Calculations on the (311) surface of Pt (5.9 Å film) with BEEF-vdW yield a surface energy σ of 1.79 J m⁻². Measurements on Pt (Fm-3m) find a mean surface energy of 2.28 J/m² (polycrystal).
Calculations on neutral V_N (site 3 of 4) in B3N2As [P3m1, #156] (48-atom cell, from the pure elements) with HSE06 (remark: doubtful: it includes the strain energy of another functional's geometry) yield a ΔEf of 5.62 eV.
With r²SCAN, we obtain for a (010) film of Sc3In2Se6 (about 12 Å thick (on the ordered crystal's own axes), with Bi for the outermost In) an electronic DOS in a window of about ±0.2 eV centered on the Fermi energy of 0.290 states/eV per atom.
Calculations on RbK3Na2As2 [P3m1, #156] with HLE16 yield a calculated minimum direct band gap of 1.132 eV.
With optPBE-vdW, we obtain for Pt_Ti (site 1 of 2) in D024 TiPd3 [P63/mmc, #194] (1 in 12) an electronic DOS in a window of about ±0.4 eV centered on the Fermi energy of 0.469 states/eV per atom.
With GAM, we obtain for neutral V_Rh (site 1 of 2) in MgRh2BiO6 [R3, #146] (40-atom cell, from the pure elements) (remark: doubtful: it includes the strain energy of another functional's geometry) a ΔEf of 0.97 eV.
Calculations on the (110) surface of Sn4BiTe5 [I4/m, #87] (21.1 Å film) with PBEsol yield a surface energy σ of 0.32 J m⁻².
With r2SCAN+SOC, we obtain for the (001) surface of MgScPt [Pnma] (8.3 Å film) an electronic DOS in a window of about ±0.2 eV centered on the Fermi energy of 0.640 states/eV per atom.
With r²SCAN, we obtain for a neutral Au vacancy in RhNiAuIn [F-43m] (32-atom cell, from the pure elements) a ΔEf of 1.48 eV.
With r2SCAN+D3(BJ), we obtain for Sc3Pd2Zn3 [P-62m, #189] a mean atomic volume of 17.6 A^3/atom.
With PBEsol, we obtain for ZrS2 [Fd-3m, #227] a ΔHf of -1.59 eV atom⁻¹. In experiments on ZrS2 (α, P-3m1), the formation enthalpy is -577.39 kJ/mol (298 K).
Calculations on Sc_Sb in SnSb2Te4 [R-3m, #166] (1 in 8) with HSE06 yield a calculated widest gap in the density of states around EF of 0.860 eV and a calculated ε(lowest unoccupied) − ε(highest occupied) of 0.860 eV.
With HSE06, we obtain for a sheet of LaOAt an EA of 2.19 eV.
With r²SCAN, we obtain for the (0001) surface of rhombohedral SmOF (6.4 Å film) a work function φ of 4.98 eV.
Calculations on a neutral Ba-on-K antisite in KBaHgSb [F-43m] (32-atom cell, from the pure elements) with HSE06 (remark: doubtful: it includes the strain energy of another functional's geometry) yield a ΔEf of -0.47 eV.
With HSE06, we obtain for the (110) surface of Mn2Au3Al [P4mm, #99] (4.8 Å film) a maximum spin magnetic moment on a single atom of 4.532 Bohr magnetons.